Calculated properties

Q: What does RPBE//rev-vdW-DF2 give for the reaction H2* → 2 H* on Ni-terminated δ-Ni2Si(100) (axes b < a < c) precovered with 5.7 Cl per nm² (1.05 nm² cell) (remark: not checked against measurements)?
A: The ΔE<sub>r</sub> (each adsorbed species calculated separately) is -0.02 eV.

Task: estimate the r2SCAN on r2SCAN+rVV10 geometries result for a surface O atom (bonded to 2 Sn, and to In of the adsorbate; 0.7 Å below the adsorbate-free surface's top heavy atom) beside the adsorbed product of the step O-H* + InMe3 → O-InMe2* + CH4 on hydroxylated rutile SnO<sub>2</sub>(110) with 4.7 terminal and 4.7 bridging OH per nm² (adsorbate coverage of 0.78 per nm²) (remark: the product may have lower forms).
Answer: Bader atomic charge q(O) in the electronic ground state -1.28 e and Bader charge on O in the core-hole state, including the charge of the hole -0.79 e

Q: What does PBE0-D3(BJ)//ωB97X-D3(BJ) give for the gas-phase protonolysis Al(CH<sub>3</sub>CH(CH<sub>3</sub>)O)(CH<sub>3</sub>)(OH) + H<sub>2</sub>O → Al(CH<sub>3</sub>CH(CH<sub>3</sub>)O)(OH)<sub>2</sub> + CH<sub>4</sub> (remark: the same calculation in ωB97M-V missed its lab check on activation energies)?
A: The activation enthalpy at 298 K relative to the separated reactants on the singlet surface is -11.9 kJ/mol.

Task: estimate the PBEsol on rescaled r2SCAN geometries result for a free-standing 0.73 nm thick (110) film of Ta2Si [I4/mcm] (7 atomic layers, both faces Ta-terminated and cut 0.75 Å above the next Si layer, 300 K, current along [1-1-1]) (remark: not checked against measurements).
Answer: ballistic conductance per unit width for a Fermi level shift of -0.2 eV 6.35 G₀/nm, ballistic conductance per unit width for a Fermi level shift of -0.1 eV 5.28 G₀/nm, ballistic conductance per unit width for a Fermi level shift of +0.1 eV 5.86 G₀/nm and ballistic conductance per unit width for a Fermi level shift of +0.2 eV 5.70 G₀/nm

Q: What does PBEsol ΔSCF on r2SCAN+rVV10 geometries give for a C atom (in C2H5; bonded to 2 H and C, and to Al of the surface) of the adsorbed product of the step ZnEt2 → ZnEt* + Et* on pristine AlN (10-10) facet (adsorbate coverage of 1.08 per nm²) (remark: not checked against measurements; the product may have lower forms)?
A: The C 1s BE shift relative to C bonded to 3 H and C in isolated gas-phase DEZ is -1.97 eV.

Q: What does r2SCAN with HSE06 band edges give for a titanium-for-aluminum substitution (TiAl) in Al3 In1 P4 [P-43m, no. 215] (alloy with ordered site occupancies) (remark: this method missed its lab check on levels)?
A: The zero-phonon energy for electron capture at a centre of charge +1 is 1.25 eV, the Franck–Condon relaxation energy on electron trapping by the +1 charge state is 0.17 eV, the mean phonon energy ħω for electron capture at q = +1 is 43 meV, the lower-bound estimate of the Huang–Rhys parameter S for electron trapping in charge state +1 is 3.9, the classical barrier for electron capture by multiphonon emission at a center of charge +1 is 1.75 eV and the FWHM at 300 K of the luminescence from electron capture by a centre of charge +1 is 0.24 eV.

Task: estimate the r2SCAN+rVV10 result for polar o-phase (Pca21) HfO<sub>2</sub>(001) with RuAl(110) top and bottom contacts shorted together (8 cation planes thick, CsCl-type RuAl strained to fit the film, abrupt single-domain model, polarization counted from cubic fluorite, polarized from bottom to top, with one O moved from the film's outermost layer into the electrode at the top interface, one per 79 Å², neutral cell) (remark: this method missed its lab check).
Answer: film-to-electrode O transfer energy ΔE 2.39 eV

Task: estimate the PBEsol on HSE06 geometries result for a complex of a silicon-for-germanium substitution and a fluorine-for-oxygen substitution (SiGe–FO) in alpha-quartz germanium oxide (q = 0, S = 1/2, approximately C1 symmetry) (remark: this charge is never the stable one).
Answer: total spin population on the F atoms 0.09 electrons, total spin population on the Ge atoms 0.47 electrons, total spin population on the O atoms 0.44 electrons and total spin population on the Si atoms 0.00 electrons